Simulation summary

SiH<sub>2</sub>Cl<sub>2</sub> adsorbate on the Si-terminated (011) surface of IrSi (axis setting b < a < c) precovered with 10.2 F atoms per nm² (1.57 nm² cell) was studied in rev-vdW-DF2 (remark: this method missed its lab check on clean surfaces; the surface itself rearranges; the layer rearranges into a lower form than its reference; an adsorbed state may be short-lived; it may split as it lands; the layer has a lower arrangement that the search missed; the search may have missed a lower arrangement of the layer; may include a further rebuilding of the surface; it binds differently on the clean surface), where its change in E<sub>ads</sub> with respect to the pristine surface (positive = less strongly bound) equals 0.35 eV.
Within r²SCAN+rVV10, a short-circuited V(110)/wurtzite GaN(0001)/V(110) capacitor (8 cation planes thick, bcc V strained to fit the film, single domain) (remark: not checked against measurements) is found to have a second in-plane principal strain ε<sub>2</sub> of the electrode lattice-matched to the film (tension positive) of -2.4 % and a principal strain ε<sub>max</sub> of the electrode constrained to the film lattice (negative if compressive) of 4.1 %.
The Sc<sub>Si</sub>-C<sub>i</sub> associate in 4H-carborundum (on the quasi-cubic site of Si, net spin 0 μB at charge +1 and 1 μB at charge 0) was studied in DFT-r2SCAN (remark: such barriers missed their lab check, and real ones can be far lower), where its Marcus barrier for electron capture in charge state +1 equals 0.22 eV, its classical hole trapping barrier from configuration-coordinate potential energy curves, defect charge 0 before capture equals 0.15 eV and its hole capture barrier from Marcus theory (initial charge state 0) equals 0.13 eV.
Within transition-state theory on ωB97M-V//r²SCAN+rVV10, the reaction O-In(acac)2* + H2O → O-In(OH)(acac)* + Hacac (co-reactant's ligand exchange; following O-H* + In(acac)3 → O-In(acac)2* + Hacac; the grafted In is bonded to one O and two OH of the surface) on hydroxylated β-Ga<sub>2</sub>O<sub>3</sub>(010) with a terminal-OH coverage of 5.8 per nm² and a bridging-OH coverage of 5.8 per nm² (1.37 nm² cell) (remark: r2SCAN+rVV10 missed its lab check on barriers; a higher saddle may lie on the way; a lower path may exist; the barrier may be largely the molecule's release from another site; the reference surface relaxed to a lower form) is found to have a log rate (base 10, s⁻¹ per free site) with the gas at 1 Torr as the initial state, at 200 °C of -6.9, a log rate (base 10, s⁻¹ per free site) with the gas at 1 Torr as the initial state, at 300 °C of -5.4, a log rate (base 10, s⁻¹ per free site) with the gas at 1 Torr as the initial state, at 400 °C of -4.3, a log10[k(100 °C)/s⁻¹], starting from the adsorbed state of -9.1, a log10[k(200 °C)/s⁻¹], starting from the adsorbed state of -4.5 and a log10[k(300 °C)/s⁻¹], starting from the adsorbed state of -1.4.
Within DFT-r2SCAN, a Zn atom (bonded to 4 O; 3.02 Å from the defect) at interstitial H (charge -1; as H on metal; nearest metals Ga at 1.5 Å, Ga at 2.6 Å, Zn at 2.9 Å, Zn at 3.0 Å and Ga at 3.1 Å) in a-Ga-Zn-O (cation ratio Ga:Zn = 1:2) (remark: not checked against measurements; a learned potential made the glass; usually not the lowest form at this charge; includes a lasting rearrangement of the glass; without the cell's charged background, about 0.2 eV higher per unit of positive charge; with the core hole its sign may differ) is found to have an initial-state Zn 1s core-level shift (CLS) from the mean Zn binding energy in the defect-free film of -0.48 eV and an initial-state Zn 1s core-level shift (CLS) from the same atom's binding energy in the pristine structure of -0.55 eV.
Within HSE06 ΔSCF on r²SCAN geometries, an In atom (with a share of the trapped electrons; neighbours O at 2.14, 2.15, 2.17 and 2.30 Å; nearest metal In at 3.00 Å; 1.72 Å from the defect) at an O vacancy (charge 0; the missing O was bonded to 4 In; nearest metals In at 1.7 Å, In at 2.0 Å, In at 2.5 Å, In at 2.9 Å and Zn at 3.7 Å) in amorphous indium gallium zinc oxide with an atomic ratio of In:Ga:Zn = 10:1:1 (remark: not checked against measurements; a learned potential made the glass) is found to have an In 3d core-level binding energy shift relative to the In average in the defect-free film of -0.15 eV.
Si-Cl bond cleavage in Si(SiH<sub>3</sub>)<sub>3</sub>-Cl (cluster model of halogen-etched Si) by aqueous OH⁻ (2 further explicit waters, etchant at 1 mol/L, direct path with no adduct) was studied in DLPNO-CCSD(T)/CBS//B3LYP-D4 plus ωB97M-V/SMD solvation (remark: this method missed its lab check; rough, as its top isn't a saddle), where its Δ‡G at 25 °C (greatest increase from the reactants or any preceding local minimum) equals 37.3 kJ/mol and its log10 of the Eyring rate constant per bond (s⁻¹) at 25 °C and 1 M etchant equals 6.3.
Within DFT-HSE06, the S<sub>O</sub>-Zr<sub>Si</sub> associate in quartz (silicon(IV) oxide) in P3<sub>2</sub>21, #154 (charge +3, spin 1/2, about C1 symmetry, nucleus: O with 2 Si at 1.59 to 1.64 Å, 3.88 Å from the atom with the most spin) is found to have an a<sub>iso</sub>(¹⁷O) of -3.19 MHz, an electron–nuclear dipolar coupling constant T for ¹⁷O (A∥ = A<sub>iso</sub> + 2T) of -0.71 MHz, an eQV_zz/h at the ¹⁷O nucleus of -5.69 MHz, a quadrupolar asymmetry parameter η<sub>Q</sub> of 0.21, a Voronoi atomic spin population ρ of 0.003 electrons and a PAW-sphere p spin population of the atom of 0.003 electrons.
A surface Pd atom (bonded to 9 Pd, and to C of the adsorbate; 0.2 Å above the adsorbate-free surface's top heavy atom; one of 2 alike) beside reacted GaEt3 (split into C2H5Ga (on Pd) and 2 × C2H5 (on Pd)) on bare Pd(111) (coverage 0.95 per nm²) was studied in r²SCAN+rVV10 (remark: other products may be lower), where its shortest Pd–Pd bond length equals 2.74 Å, its longest Pd–Pd bond length equals 2.90 Å and its r(Pd_surf–C_ads) equals 2.05 Å.
the reaction Ni(CH2CHCH2)(Cp)* → Ni(cyclo[CCHCHCHCH])(CH2CHCH2)* + H* on Ni/Si-terminated NiSi(111) precovered with 2.6 H per nm² (1.16 nm² cell) was studied in rev-vdW-DF2 (remark: this method missed its lab check on clean surfaces' barriers; the layer rearranges into a higher form than its reference, and a lower one may exist), where its activation barrier relative to the adsorbed reactant equals 0.96 eV and its ΔE<sub>TS</sub> relative to the clean surface (gas-phase reference for both) equals 0.58 eV.
Within harmonic transition-state theory on r²SCAN+rVV10//rev-vdW-DF2, SiH<sub>3</sub>CH<sub>3</sub>* → CH<sub>3</sub>* + SiH<sub>3</sub>* on silicon-terminated tetragonal MoSi<sub>2</sub>(112) with 5.6 preadsorbed I/nm² (1.24 nm² cell) (remark: the same calculation in rev-vdW-DF2 missed its lab check on clean surfaces' barriers; the barrier may be far too high, as the path may not begin at the reactant's lowest pose; the surface itself rearranges; the layer rearranges into a higher form than its reference, and a lower one may exist; the search may have missed a lower arrangement of the layer) is found to have a log10 of the reactive uptake coefficient at 300 °C, excluding site blocking by the layer of -21.3.
Within DFT-r2SCAN, P substituting for Si at the coincidence interface of C54 TiSi2(001) with Ti-terminated TiN(111) (substituting on the most compressed Si site, one solute atom per 1.38 nm², matched at 7:19 surface cells, rotated by 4.2°, TiN strained by -3.1% and -3.6%, with a the shortest axis and c the longest) (remark: not checked against measurements; an idealized interface, with no sites tried inside the TiN; may not be fully relaxed; the host has moments that may be an artifact; the interface was relaxed in a higher electronic state) is found to have a solute segregation energy, referenced to a substitutional site in bulk TiSi<sub>2</sub> (negative values favour segregation) of -0.06 eV.
Within transition-state theory on rev-vdW-DF2//r²SCAN+rVV10, the reaction AsH3(g) + CH3* → AsH2* + CH4(g) (exchange with a surface group; the molecule's H atom bonds to the surface group's C atom, and the rest of the molecule stays on the surface) at a surface Ga atom on otherwise clean GaP(001)-2×4 with mixed dimers (a neighbouring P bears H, 2.36 nm² cell) (remark: not checked against measurements; the barrier may be largely the molecule's release from another site) is found to have a log rate (base 10, s⁻¹ per free site) with the gas at 1 Torr as the initial state, at 400 °C of -7.1, a log rate (base 10, s⁻¹ per free site) with the gas at 1 Torr as the initial state, at 550 °C of -5.5, a log rate (base 10, s⁻¹ per free site) with the gas at 1 Torr as the initial state, at 700 °C of -4.3, a log10[k(400 °C)/s⁻¹], starting from the adsorbed state of -0.1, a log10[k(550 °C)/s⁻¹], starting from the adsorbed state of 2.0 and a log10[k(700 °C)/s⁻¹], starting from the adsorbed state of 3.5.
Si–Ge bond oxidation in Si(OH)<sub>3</sub>-GeH<sub>3</sub> (SiGe cluster model) by aqueous H<sub>2</sub>SO<sub>5</sub> (3 further explicit waters, etchant at 1 mol/L, its parts already together, multistep oxidation) was studied in r²SCAN-D4/SMD//B3LYP-D4 (remark: this method missed its lab check; ωB97M-V's barriers for Ge and SiGe are far above those from measured etch rates), where its Δ‡G at 25 °C (greatest increase from the reactants or any preceding local minimum) equals 58.6 kJ/mol and its log10 of the Eyring rate constant per bond (s⁻¹) at 25 °C and 1 M preassociated etchant equals 2.5.
P on Si's site near the interface of SiO2 on Si(001) (2.7 Å into the Si from interface 1) was studied in DFT-HSE06 (remark: one site in one model; shallow levels aren't counted; includes a wider rearrangement of the stack), where its equilibrium trap charge state with E<sub>F</sub> at E<sub>v</sub> of Si equals 1 e and its stable charge state at the Si CBM equals 0.00 e.
Within DFT-r2SCAN, polar orthorhombic (Pca21) Hf0.5Zr0.5O2 with Sc on 6.25% of the cation sites and W on 3.12% of the cation sites (stress-free, one quasi-random Zr15Hf14Sc2WO64 cell, uniform polarization reversal through the tetragonal structure) (remark: not checked against measurements) is found to have a transition-state energy for polarization switching, relative to the initial polar state of 54.8 meV per formula unit, a ΔE(reversed − initial), same dopant site occupancy of -0.7 meV per formula unit and a P<sub>s</sub> = ΔP/2 along the c axis of 51.3 μC/cm2.
Within G0W0@ωB97X-D3(BJ)//ωB97X-D3(BJ), gaseous TiCpMe (name: (cyclopentadienyl)(methyl)titanium) (remark: not checked against measurements) is found to have a binding energy of occupied level 1, counted from the highest, with levels of like energy grouped of 6.4 eV, a binding energy of occupied level 2, counted from the highest, with levels of like energy grouped of 7.4 eV, a binding energy of occupied level 3, counted from the highest, with levels of like energy grouped of 8.7 eV, a binding energy of occupied level 4, counted from the highest, with levels of like energy grouped of 8.9 eV, a binding energy of occupied level 5, counted from the highest, with levels of like energy grouped of 9.2 eV and a binding energy of occupied level 6, counted from the highest, with levels of like energy grouped of 12.7 eV.
an O-vacancy complex with 2 N in place of 2 neighboring O, near the interface between amorphous SiO<sub>2</sub> and the amorphous InGaZnO<sub>4</sub> beneath it (3.3 Å into the amorphous InGaZnO4 from interface 1) was studied in DFT-HSE06 (remark: one site in one model; includes a wider rearrangement of the stack; a lower structure may be missing; an unsure charge correction; not checked against measurements), where its passivation reaction energy, atom exchange with N<sub>2</sub> and O<sub>2</sub> molecules, negative for an exothermic reaction, with the Fermi level at mid-gap of amorphous InGaZnO<sub>4</sub> equals 4.09 eV.
The Cl<sub>O</sub>-Zr<sub>Al</sub> associate in α-aluminium oxide (charge 0, spin 1, about C1 symmetry, nucleus: Al with 6 O at 1.82 to 2.00 Å, 3.72 Å from the atom with the most spin) was studied in DD-PBE0 on HSE06 geometries (remark: the ground state is unsure; the isotropic part lacks core polarization), where its ²⁷Al Fermi contact coupling A<sub>iso</sub> equals 9.91 MHz and its ²⁷Al anisotropic hyperfine constant b (A∥ = a + 2b) equals 0.57 MHz.
Within ωB97M-V/SMD//B3LYP-D4, the aqueous cleavage of the Si-Si bond of SiH2(NH2)-SiH3 (a cluster model of silicon-rich nitride) by water (3 further explicit waters, in pure water, associative path) (remark: this method missed its lab check; in ωB97M-V/SMD it lies below a neighboring minimum, so is no barrier from that side) is found to have a free energy of the H-transfer transition state TS3 relative to the isolated reactants at 25 °C of 47.2 kJ/mol.
an In dangling bond (backed by two P and one O) with Si in place of the In near the interface of Al2O3 on In-terminated InP(001) (0.3 Å into the InP from interface 2, the lower cation-terminated (001) face of InP against Al2O3) was studied in DFT-HSE06 (remark: one site in one model; the defect moves or rebonds away from this site; this method missed its lab check), where its one third of the trace of the 29Si hyperfine tensor A, atom with the most spin, charge state +1 equals -976.1 MHz.
Within LC-ωPBE-D3(BJ)/SMD//B3LYP-D4, the hydrolysis of the Si–N linkage of the Si(NH<sub>2</sub>)<sub>2</sub>-NH moiety in a ring-shaped silicon nitride model cluster, Si(NH<sub>2</sub>)<sub>2</sub>NH(SiH<sub>2</sub>NH)<sub>3</sub>, in water with H<sub>3</sub>O⁺ acting as the acid (3 further explicit waters, etchant at 1 mol/L, associative path) (remark: this method missed its lab check) is found to have a Gibbs free energy of association of the separated reactants into the reactant complex at 25 °C of -18.6 kJ/mol, a first transition-state free energy referenced to the reactants at infinite separation (silicon–oxygen bond formation, 25 °C) of -0.8 kJ/mol, a free-energy difference at 25 °C (first intermediate, an adduct, minus separated reactants) of -15.1 kJ/mol, a TS2 free energy referenced to the free reactants (H-transfer step, T = 25 °C) of -13.3 kJ/mol, a G(INT2, adduct) − G(separated reactants) at 25 °C of -21.2 kJ/mol and a free energy at 25 °C of the third activated complex (2 hydrogen transfers) with the separated reactants taken as zero of -1.0 kJ/mol.
SiH<sub>4</sub>* → SiH<sub>3</sub>* + H* on F-precovered, Si-terminated Mo<sub>3</sub>Si(110) (17.7 F/nm²) (1.35 nm² cell) was studied in rev-vdW-DF2 (remark: this method missed its lab check on clean surfaces' barriers; the surface itself rearranges; the layer rearranges into a higher form than its reference, and a lower one may exist; the barrier may be too high, as the path starts above the reactants' lowest state), where its E<sub>a</sub> of the reverse step, with the products adsorbed apart as the reference equals 0.58 eV.
The point defect Zr<sub>Al</sub> in aluminium nitride (charge -1, 2 unpaired electrons, no free-carrier scattering, 1e20 defects/cm³, averaged over directions) was studied in HSE06 (partly with r²SCAN force constants) + T-matrix and Boltzmann transport (remark: the same calculation in r2SCAN missed its lab check on dopants that give free carriers; the defect's scattering is probably a little low; leaves out scattering by the defect's spin or reorientation; from a small supercell, whose images affect the defect strongly), where its κ<sub>L</sub> at 200 K equals 160 W m-1 K-1, its κ<sub>L</sub> at 400 K equals 92.4 W m-1 K-1 and its κ<sub>L</sub> at 600 K equals 68.1 W m-1 K-1.
a missing oxygen atom near the interface of o-HfO<sub>2</sub>(100) on a-SiO<sub>2</sub> (0.3 Å into the orthorhombic HfO2 from interface 1, total charge 0, reaction: the O vacancy + H2 → 2 H on its cations) was studied in r²SCAN + transition-state theory with a kT/h prefactor (remark: one path at one site in one model; the bonds that change differ from those named; not checked against measurements), where its log10(k<sub>f</sub>/s⁻¹) with zero-point energy correction at 125 °C equals -4.1, its log10(k<sub>f</sub>/s⁻¹) with zero-point energy correction at 400 °C equals 3.1, its log10(k<sub>reverse</sub> [s⁻¹]) at 125 °C, incl. ZPE equals -9.1 and its log10(k<sub>reverse</sub> [s⁻¹]) at 400 °C, incl. ZPE equals 0.1.
Within DFT-r2SCAN, an O atom (bonded to 1 In and 2 Ga; 3.25 Å from the defect) at an O vacancy holding one H (charge +1; as H on metal; the missing O was bonded to 2 In and 1 Ga; nearest metals Ga at 1.7 Å, In at 2.2 Å, In at 2.3 Å, In at 3.6 Å and In at 3.7 Å) in a-In-Ga-O (cation ratio In:Ga = 1:1) (remark: not checked against measurements; a learned potential made the glass; without the cell's charged background, about 0.2 eV higher per unit of positive charge; with the core hole its sign may differ) is found to have an initial-state O 1s core-level shift (CLS) from the mean O binding energy in the defect-free film of 0.38 eV and an initial-state O 1s core-level shift (CLS) from the same atom's binding energy in the pristine structure of 0.03 eV.
Within rev-vdW-DF2//r²SCAN+rVV10, GeH4 adsorbed on amorphous HfO2 with 6.7 F per nm² (coverage 0.84 per nm², intact) (remark: not checked against measurements; one small patch, and a learned potential made the glass; the surface is metastable, as it has a lower form) is found to have an adsorption energy E<sub>ads</sub> (negative = exothermic) of -0.39 eV.
Within DFT-HSE06, the point defect Fe<sub>i</sub> in Al<sub>8</sub>SbAs<sub>7</sub> in F-43m, #216 (an ordered alloy) (remark: a lower state may be missing; a charge may not be stable; this method missed its lab check) is found to have a q<sub>max</sub> (stable charge states) of 2 e.
Within r²SCAN+rVV10, a free-standing (-111) slab of monoclinic (P21/c) Hf<sub>0.5</sub>Zr<sub>0.5</sub>O<sub>2</sub> with 6 cation layers (Hf and Zr in alternate planes, with 2 H2O taken up on each face, doped with 1 La for Hf and 1 interstitial H per 44 Å² cell, dopants in the second cation layer at the face with the higher vacuum level before doping) (remark: not checked against measurements; sensitive to the arrangement of H) is found to have an average change in bond vectors upon doping, cation layer 1 counted from the side whose vacuum level is higher before doping of 0.09 Å, an average change in bond vectors upon doping, cation layer 2 counted from the side whose vacuum level is higher before doping of 0.22 Å, an average change in bond vectors upon doping, cation layer 3 counted from the side whose vacuum level is higher before doping of 0.09 Å, an average change in bond vectors upon doping, cation layer 4 counted from the side whose vacuum level is higher before doping of 0.02 Å, an average change in bond vectors upon doping, cation layer 5 counted from the side whose vacuum level is higher before doping of 0.01 Å and an average change in bond vectors upon doping, cation layer 6 counted from the side whose vacuum level is higher before doping of 0.01 Å.
Within PBE0-D3(BJ)/SMD//B3LYP-D4, the aqueous cleavage of the Si-Si bond of Si(SiH3)2F-SiH3 (a cluster model of silicon) by HF with H3O⁺ (3 further explicit waters, etchant at 1 mol/L, its parts already together, associative path) (remark: this method missed its lab check) is found to have a Δ‡G at 25 °C (greatest increase from the reactants or any preceding local minimum) of 137.1 kJ/mol and a log10 of the Eyring rate constant per bond (s⁻¹) at 25 °C and 1 M preassociated etchant of -11.2.
Within rev-vdW-DF2, the reaction Ti(N(CH3)2)Cl* → Ti(N(CH3)2)* + Cl* on Si/Ti-terminated Ti5Si3(0001) (remark: this method puts whole depositions too far uphill; the program warned about an electronic state) is found to have a ΔE<sub>rxn</sub> (species adsorbed separately) of -0.39 eV.
Within binary-encounter-Bethe (BEB) theory on G0W0 levels//ωB97X-D3(BJ), gaseous Mo(CO)5(PH3) (name: pentacarbonyl(phosphine)molybdenum) (remark: not checked against measurements) is found to have a k<sub>ion</sub> (Maxwellian electrons, k<sub>BT</sub> = 2 eV) of 1.2e-15 m³/s, a k<sub>ion</sub> (Maxwellian electrons, k<sub>BT</sub> = 3 eV) of 7.2e-15 m³/s, a k<sub>ion</sub> (Maxwellian electrons, k<sub>BT</sub> = 5 eV) of 3.8e-14 m³/s and a k<sub>ion</sub> (Maxwellian electrons, k<sub>BT</sub> = 10 eV) of 1.8e-13 m³/s.